Q: What does r2SCAN give for SrV2O6 in Pnma (at 600 K)?
A: The cubic force at classical thermal amplitudes (% of harmonic) is 22, the four-phonon scattering as a percentage of all scattering of heat-carrying phonons is 14 and the percentage of lattice thermal conductivity from wave-like tunnelling is 29.

Q: What does r2SCAN give for ThWO4(TeO3) in P21/c (at 600 K)?
A: The cubic force at classical thermal amplitudes (% of harmonic) is 19, the four-phonon scattering as a percentage of all scattering of heat-carrying phonons is 16 and the percentage of lattice thermal conductivity from wave-like tunnelling is 48.

Q: What does r2SCAN give for monoclinic La4N2S3 in C2/c (at a temperature of 600 K)?
A: The cubic force at classical thermal amplitudes (% of harmonic) is 21, the four-phonon scattering as a percentage of all scattering of heat-carrying phonons is 20 and the percentage of lattice thermal conductivity from wave-like tunnelling is 32.

Q: What does r²SCAN+U give for trigonal BiFeO6Sb in P-3 (at a temperature of 300 K)?
A: The cubic force at classical thermal amplitudes (% of harmonic) is 15, the four-phonon scattering as a percentage of all scattering of heat-carrying phonons is 5 and the percentage of lattice thermal conductivity from wave-like tunnelling is 5.

Q: What does r2SCAN give for BiGaO3 in Pcca (at 600 K)?
A: The cubic force at classical thermal amplitudes (% of harmonic) is 22, the four-phonon scattering as a percentage of all scattering of heat-carrying phonons is 21 and the percentage of lattice thermal conductivity from wave-like tunnelling is 36.

Q: What does r²SCAN+U give for orthorhombic LMP in Cmcm (at a temperature of 300 K)?
A: The cubic force at classical thermal amplitudes (% of harmonic) is 15, the four-phonon scattering as a percentage of all scattering of heat-carrying phonons is 8 and the percentage of lattice thermal conductivity from wave-like tunnelling is 7.

Q: What does r2SCAN give for cubic Al2FeTi in F-43m (at a temperature of 300 K)?
A: The cubic force at classical thermal amplitudes (% of harmonic) is 13, the four-phonon scattering as a percentage of all scattering of heat-carrying phonons is 4 and the percentage of lattice thermal conductivity from wave-like tunnelling is 3.

Task: estimate the r2SCAN result for orthorhombic Ca3CrN3 in Cmcm (at a temperature of 600 K).
Answer: cubic force at classical thermal amplitudes (% of harmonic) 25, four-phonon scattering as a percentage of all scattering of heat-carrying phonons 13 and percentage of lattice thermal conductivity from wave-like tunnelling 11

Q: What does r2SCAN give for rhombohedral magnesium zirconate in R-3 (at a temperature of 600 K)?
A: The cubic force at classical thermal amplitudes (% of harmonic) is 20, the four-phonon scattering as a percentage of all scattering of heat-carrying phonons is 9 and the percentage of lattice thermal conductivity from wave-like tunnelling is 15.

Q: What does r2SCAN give for β-tin tetraborate (at a temperature of 600 K)?
A: The cubic force at classical thermal amplitudes (% of harmonic) is 14, the four-phonon scattering as a percentage of all scattering of heat-carrying phonons is 14 and the percentage of lattice thermal conductivity from wave-like tunnelling is 26.

Task: estimate the r2SCAN result for tetragonal ordered Sn0.5Ge0.25Si0.25 in I-42d (at a temperature of 600 K).
Answer: cubic force at classical thermal amplitudes (% of harmonic) 22, four-phonon scattering as a percentage of all scattering of heat-carrying phonons 35 and percentage of lattice thermal conductivity from wave-like tunnelling 1

Task: estimate the r2SCAN result for trigonal magnesium orthosilicate in P-3m1 (at a temperature of 300 K).
Answer: cubic force at classical thermal amplitudes (% of harmonic) 13, four-phonon scattering as a percentage of all scattering of heat-carrying phonons 7 and percentage of lattice thermal conductivity from wave-like tunnelling 5

Task: estimate the r²SCAN+rVV10 result for tetragonal As4CdMgSn2 in I-4 (at a temperature of 600 K).
Answer: cubic force at classical thermal amplitudes (% of harmonic) 26, four-phonon scattering as a percentage of all scattering of heat-carrying phonons 24 and percentage of lattice thermal conductivity from wave-like tunnelling 3

Q: What does r²SCAN+U give for VF2 in P42/mnm (at 300 K)?
A: The cubic force at classical thermal amplitudes (% of harmonic) is 21, the four-phonon scattering as a percentage of all scattering of heat-carrying phonons is 13 and the percentage of lattice thermal conductivity from wave-like tunnelling is 2.

Q: What does r²SCAN+U give for Y2CoTiO6 in P21/c (at 300 K)?
A: The cubic force at classical thermal amplitudes (% of harmonic) is 14, the four-phonon scattering as a percentage of all scattering of heat-carrying phonons is 8 and the percentage of lattice thermal conductivity from wave-like tunnelling is 12.

Task: estimate the r²SCAN+rVV10 result for tetragonal BaFMgSb in P4/nmm (at a temperature of 600 K).
Answer: cubic force at classical thermal amplitudes (% of harmonic) 28, four-phonon scattering as a percentage of all scattering of heat-carrying phonons 13 and percentage of lattice thermal conductivity from wave-like tunnelling 6

Task: estimate the r²SCAN+rVV10 result for trigonal CaSr2Te3 in P-3m1 (at a temperature of 600 K).
Answer: cubic force at classical thermal amplitudes (% of harmonic) 28, four-phonon scattering as a percentage of all scattering of heat-carrying phonons 19 and percentage of lattice thermal conductivity from wave-like tunnelling 6

Q: What does r2SCAN give for tetragonal Ag2O12SrV4 in P4/nbm (at a temperature of 300 K)?
A: The cubic force at classical thermal amplitudes (% of harmonic) is 15, the four-phonon scattering as a percentage of all scattering of heat-carrying phonons is 16 and the percentage of lattice thermal conductivity from wave-like tunnelling is 34.

Q: What does r2SCAN give for rhombohedral Ca6N2Se3 in R-3c (at a temperature of 600 K)?
A: The cubic force at classical thermal amplitudes (% of harmonic) is 22, the four-phonon scattering as a percentage of all scattering of heat-carrying phonons is 15 and the percentage of lattice thermal conductivity from wave-like tunnelling is 28.

Task: estimate the r2SCAN result for CuGaCr4Se8 in F-43m (at 300 K).
Answer: cubic force at classical thermal amplitudes (% of harmonic) 17, four-phonon scattering as a percentage of all scattering of heat-carrying phonons 6 and percentage of lattice thermal conductivity from wave-like tunnelling 2

Task: estimate the r2SCAN result for cubic AlHfIrRu in F-43m (at a temperature of 300 K).
Answer: cubic force at classical thermal amplitudes (% of harmonic) 10, four-phonon scattering as a percentage of all scattering of heat-carrying phonons 3 and percentage of lattice thermal conductivity from wave-like tunnelling 0.00

Task: estimate the r2SCAN result for LiInF4 in Pbcn (at 300 K).
Answer: cubic force at classical thermal amplitudes (% of harmonic) 22, four-phonon scattering as a percentage of all scattering of heat-carrying phonons 9 and percentage of lattice thermal conductivity from wave-like tunnelling 15

Q: What does r2SCAN give for cubic ordered Ba0.25Sr0.75F2 in Pm-3m (at a temperature of 300 K)?
A: The cubic force at classical thermal amplitudes (% of harmonic) is 21, the four-phonon scattering as a percentage of all scattering of heat-carrying phonons is 8 and the percentage of lattice thermal conductivity from wave-like tunnelling is 6.

Q: What does r2SCAN give for La2PN in P2/c (at 300 K)?
A: The cubic force at classical thermal amplitudes (% of harmonic) is 16, the four-phonon scattering as a percentage of all scattering of heat-carrying phonons is 3 and the percentage of lattice thermal conductivity from wave-like tunnelling is 6.